Computed values

At the PBE+D3(BJ) level, In2SeS (P-6m2) shows a nearest-neighbor distance averaged over all atoms of 2.598 Å, a unit-cell parameter a of 3.960 Å and an average In-site bond length (4 nearest neighbors) of 2.647 Å.

At the GGA-PBEsol level, In6P3As2Sb (P-4m2) (+1.5% shear strain between [100] and [001]) shows a nearest-neighbor distance averaged over all atoms of 2.595 Å, a d_min(Sb–first shell) of 2.758 Å and a longest Sb bond length in the first coordination shell of 2.773 Å.

At the GGA-PBEsol level, HfCrN2 (P3m1) (on the lattice of HfWN2) shows a nearest-neighbor distance averaged over all atoms of 2.001 Å and an average Cr-site bond length (4 nearest neighbors) of 1.996 Å.

According to r²SCAN, Co1 Pt3 Si4 (#6) (+1.5% biaxial strain in (001), no Poisson relaxation) has a nearest-neighbor distance averaged over all atoms of 2.368 Å, a d_min(Co–first shell) of 2.327 Å and a longest Co bond length in the first coordination shell of 2.911 Å.

According to GGA-PBEsol, TiNiSi (P-62m) (on the lattice of TiNiGa) has a nearest-neighbor distance averaged over all atoms of 2.470 Å and an average Si-site bond length (4 nearest neighbors) of 2.435 Å.

At the GGA-PBEsol level, Ta3Nb3V2N8 (P3m1) (-2.4% biaxial strain in the (0001) plane, other dimensions held) shows a nearest-neighbor distance averaged over all atoms of 2.135 Å, a d_min(N–first shell) of 2.067 Å and a longest N bond length in the first coordination shell of 2.179 Å.

According to GGA-PBEsol, Mn6 Pd1 Ru1 (#187) (+1.5% biaxial strain in (0001), no Poisson relaxation) has a nearest-neighbor distance averaged over all atoms of 2.423 Å, a d_min(Ru–first shell) of 2.570 Å and a longest Ru bond length in the first coordination shell of 2.600 Å.

At the GGA-PBEsol level, Ba4 Ge1 In2 Mg2 Si3 (#42) (under uniaxial strain of +1% in the [001] direction, other dimensions fixed) shows a nearest-neighbor distance averaged over all atoms of 2.951 Å, a d_min(Ba–first shell) of 3.587 Å and a longest Ba bond length in the first coordination shell of 3.657 Å.

According to PBE+D3(BJ), Hf1 Se4 Zr1 (#164) (+2.4% [11̄00]/[112̄0] shear strain) has a nearest-neighbor distance averaged over all atoms of 2.667 Å, a d_min(Zr–first shell) of 2.674 Å and a longest Zr bond length in the first coordination shell of 2.693 Å.

According to PBE+D3(BJ), tantalum(V) oxide (#11) (constrained to the V₂O₅ lattice) has a nearest-neighbor distance averaged over all atoms of 1.834 Å and a mean radius of the first coordination shell around the tantalum site of 1.851 Å.

At the GGA-PBEsol level, a free-standing 2D crystal of Hf2 Se6 V1 (under an in-plane biaxial strain of +2.4%) shows a nearest-neighbor distance averaged over all atoms of 2.585 Å, a thickness between the outermost atoms of 3.158 Å, a d_min(Hf–first shell) of 2.629 Å and a longest Hf bond length in the first coordination shell of 2.694 Å.

At the r²SCAN level, N3 Nb1 Ti1 V1 (#44) (+2.25% [100]/[001] shear strain) shows a nearest-neighbor distance averaged over all atoms of 2.076 Å, a d_min(Ti–first shell) of 2.026 Å and a longest Ti bond length in the first coordination shell of 2.135 Å.

At the GGA-PBEsol level, Cd1 Te2 Zn1 (#156) (+1.6% biaxial strain in (0001), no Poisson relaxation) shows a nearest-neighbor distance averaged over all atoms of 2.710 Å, a d_min(Zn–first shell) of 2.647 Å and a longest Zn bond length in the first coordination shell of 2.709 Å.

At the GGA-PBEsol level, Al1 Cu1 Ni1 (#156) (+3.6% biaxial strain in (101̄0), no Poisson relaxation) shows a nearest-neighbor distance averaged over all atoms of 2.507 Å, a d_min(Cu–first shell) of 2.575 Å and a longest Cu bond length in the first coordination shell of 2.743 Å.

At the GGA-PBEsol level, Mo1 O7 Sr3 Ti1 (#107) (under uniaxial strain of +1.6% in the [100] direction, other dimensions fixed) shows a nearest-neighbor distance averaged over all atoms of 2.112 Å, a d_min(Mo–first shell) of 1.948 Å and a longest Mo bond length in the first coordination shell of 2.061 Å.

At the GGA-PBEsol level, O7 Pb3 Zr2 (#139) (constrained to the Ba₃Zr₂O₇ lattice) shows a nearest-neighbor distance averaged over all atoms of 2.240 Å and a mean radius of the first coordination shell around the lead site of 2.921 Å.

According to GGA-PBEsol, Pb4 Se5 Sn1 (#139) (+2.4% biaxial strain in (001), no Poisson relaxation) has a nearest-neighbor distance averaged over all atoms of 3.022 Å, a d_min(Sn–first shell) of 2.986 Å and a longest Sn bond length in the first coordination shell of 3.108 Å.

According to GGA-PBEsol, monosilane (#63) (constrained to the GeH₄ lattice) has a nearest-neighbor distance averaged over all atoms of 1.071 Å and an average Si-site bond length (3 nearest neighbors) of 2.204 Å.

At the GGA-PBEsol level, Ge1 N8 Si2 Sn3 (#6) (-3.6% biaxial strain in (001), no Poisson relaxation) shows a nearest-neighbor distance averaged over all atoms of 1.845 Å, a d_min(Sn–first shell) of 1.970 Å and a longest Sn bond length in the first coordination shell of 2.104 Å.

According to r²SCAN, lanthanum mononitride (#186) (constrained to the AcN lattice) has a nearest-neighbor distance averaged over all atoms of 2.506 Å and an average La-site bond length (4 nearest neighbors) of 2.542 Å.

At the GGA-PBEsol level, SnPbGe2 (Pmm2) (+3% shear strain between [010] and [100]) shows a nearest-neighbor distance averaged over all atoms of 2.616 Å, a d_min(Pb–first shell) of 2.721 Å and a longest Pb bond length in the first coordination shell of 2.867 Å.

According to GGA-PBEsol, InAl2N3 (P63mc) (+3.38% shear strain between [1-100] and [0001]) has a nearest-neighbor distance averaged over all atoms of 1.923 Å, a d_min(N–first shell) of 1.870 Å and a longest N bond length in the first coordination shell of 2.184 Å.

According to LDA, N3 Sc2 V1 (#164) (under uniaxial strain of +3.6% in the [112̄0] direction, other dimensions fixed) has a nearest-neighbor distance averaged over all atoms of 2.123 Å, a d_min(N–first shell) of 2.066 Å and a longest N bond length in the first coordination shell of 2.217 Å.

According to r²SCAN, As1 Ga1 In3 Sb3 (#25) (+3.6% [100]/[010] shear strain) has a nearest-neighbor distance averaged over all atoms of 2.722 Å, a d_min(Sb–first shell) of 2.684 Å and a longest Sb bond length in the first coordination shell of 2.814 Å.